Calculated properties

delafossite CuFeO$_{2}$, temperature: 300 by Boltzmann equation in r2SCAN+rVV10 → mean phonon Γ/ω at 300 K (r2SCAN BTE) 2.44 %, relative coherence contribution to the lattice thermal conductivity at 300 K (BTE, r2SCAN) 1.23 %